Within r²SCAN, Ni₂Mo₅ (C2/m) is found to have a minimum first-shell distance around Mo of 2.587 Å and a longest Mo–neighbour distance in the first coordination sphere of 2.967 Å.

Within r²SCAN, ordered W₀.₇₅Mo₀.₂₅Ge₀.₅Si₁.₅ (Pm) is found to have a minimum first-shell distance around Mo of 2.598 Å and a longest Mo–neighbour distance in the first coordination sphere of 2.678 Å.

Within r²SCAN, Mo₂S₃ (P2₁/m) is found to have a minimum first-shell distance around Mo of 2.321 Å and a longest Mo–neighbour distance in the first coordination sphere of 2.831 Å.

Within r²SCAN, Mo₁₂AlTi (P2/m) is found to have a minimum first-shell distance around Mo of 2.647 Å and a longest Mo–neighbour distance in the first coordination sphere of 3.172 Å.

Within r²SCAN, Mo₃Cr₄ (C2/m) is found to have a minimum first-shell distance around Mo of 2.561 Å and a longest Mo–neighbour distance in the first coordination sphere of 3.002 Å.

Within r²SCAN, Nb2Mo5W5 (P2/c) is found to have a minimum first-shell distance around Mo of 2.705 Å and a longest Mo–neighbour distance in the first coordination sphere of 2.771 Å.

Mo₃Ti₄ (Cm) was studied in r²SCAN, where its minimum first-shell distance around Mo equals 2.584 Å and its longest Mo–neighbour distance in the first coordination sphere equals 3.358 Å.

Within r²SCAN, Mo₃Nb₂Ta (P2/m) is found to have a minimum first-shell distance around Mo of 2.758 Å and a longest Mo–neighbour distance in the first coordination sphere of 2.822 Å.

MoP₂ (C2/m) was studied in r²SCAN, where its minimum first-shell distance around Mo equals 2.472 Å and its longest Mo–neighbour distance in the first coordination sphere equals 3.170 Å.

Within HSE06, beta-MoMgO₄ is found to have a minimum first-shell distance around Mo of 1.725 Å and a longest Mo–neighbour distance in the first coordination sphere of 1.836 Å.

V2MoO8 (C2/m) was studied in r²SCAN, where its minimum first-shell distance around Mo equals 1.855 Å and its longest Mo–neighbour distance in the first coordination sphere equals 1.928 Å.

Within r²SCAN, MoTa₂Ge₂Si₄ (C2) is found to have a minimum first-shell distance around Mo of 2.564 Å and a longest Mo–neighbour distance in the first coordination sphere of 2.860 Å.